Compound  Space group  System  Theory  Remark  Result
excess Al atom in non-crystalline TeO2  -  q = +3 e, averaged over the simulation cells  r²SCAN  a learned potential made the glass  atoms-in-molecules charge of Al in the pre-migration state 2.58 e; net magnetic moment (spin) before the hop 0 μ_B; d_NN(Al) in the initial state of migration 1.76 Å; host strain energy at the start of the migration path 5.55 eV
sandwich of non-crystalline HfO2 between TiN(001) slabs (oxygen content raised by 5.2 atoms per nm²)  -  Hf atom (bonded to 7 O at 2.04 to 2.35 Å; 2.8 Å from the defect's centre; 3.5 Å into the amorphous HfO2 from the electrode's outer plane) at H on O's site (2.6 Å into the amorphous HfO2 from the electrode's outer plane) in a stack  r2SCAN ΔSCF  atoms' shifts narrowly missed their lab check; one small model of the interface; the stack has a lower, rebuilt form; atoms move off their sites; a final state screened by an electron from the metal, up to 1 eV under the poorly screened one; the frozen core made Hf's shifts 21% too large in test molecules  Hf 4f chemical shift relative to the same atom in the absence of the defect -0.10 eV
monoclinic hafnium oxide HfO2  P2_1/c, monoclinic  baddeleyite cell with a < b < c and monoclinic angle 100°, strained equibiaxially in tension in (001), out-of-plane dimension free to relax  r²SCAN  not checked against measurements  ideal biaxial strength (first maximum of the true stress) 20.2 GPa; in-plane equibiaxial strain ΔL/L_0 at the stress peak 5.7 %; σ_ideal/M_biaxial 0.045
product adduct in the gas-phase ligand-exchange reaction of Ga(CH3)3 with BH3 to give GaH(CH3)2 and BH2CH3  -  multiplicity = 1  ωB97X-D3(BJ)  -  interatomic distance R(Ga-C) for the bond cleaved during the reaction 3.38 Å; Mayer bond order of the reaction's scissile Ga–C bond 0.00; interatomic distance R(B-H) for the bond cleaved during the reaction 1.30 Å; Mayer bond order of the reaction's scissile B–H bond 0.52; r(Ga–H) for the bond made in the reaction 1.78 Å; Mayer bond index of the Ga-H bond that the reaction creates 0.42
clean Si(001)-2×1, with its top layer of As  -  reaction 2 As (top layer) → As2(g) + a dimer vacancy (desorption of a group V dimer) at the two atoms of one dimer (bare As and bare As), 2.36 nm² cell  rev-vdW-DF2//r2SCAN+rVV10  not checked against measurements; for the first to leave a perfect terrace; its electronic state is in doubt  reaction energy including product desorption 6.16 eV
an isolated pair of neutral Cl and Br atoms  -  lowest electronic state found, classical scattering by the repulsive part of the potential, by centre-of-mass energy  scalar-relativistic r2SCAN  not checked against measurements  diffusion cross section at 100 eV 3.88 Å²; diffusion cross section at 300 eV 2.30 Å²; diffusion cross section at 1000 eV 1.11 Å²; diffusion cross section at 3000 eV 0.532 Å²
rhombohedral Li-In compound Li3In2  R-3m, rhombohedral  structure optimized with r2SCAN  r2SCAN + Boltzmann transport with a constant relaxation time  this method missed its lab check on Hall coefficients for a constant mean free path  ordinary low-field Hall coefficient R_H for B ∥ a at 295 K (negative for electrons) 1.84 ×10⁻¹⁰ m³/C; initial slope dρ_H/dB of the ordinary Hall resistivity at 295 K for B ∥ c (negative if electron-like) 5.08 ×10⁻¹⁰ m³/C; low-field ordinary Hall constant at 295 K, averaged over field directions (positive if hole-like) 2.92 ×10⁻¹⁰ m³/C
H-covered Si(001)-2×1  -  reaction H* + H* → H2(g) (recombinative desorption; both atoms leave one Ge atom) with both atoms from the first of two neighbouring top atoms that aren't dimerised (GeH-H and GeH-H), 2.36 nm² cell  transition-state theory on ωB97M-V//r2SCAN+rVV10  r2SCAN+rVV10 missed its lab check on barriers  log10 of the rate constant in s⁻¹ at 400 °C 0.7; log10 of the rate constant in s⁻¹ at 600 °C 3.7; log10 of the rate constant in s⁻¹ at 800 °C 5.6; log10 of the rate constant in s⁻¹ at 1000 °C 6.9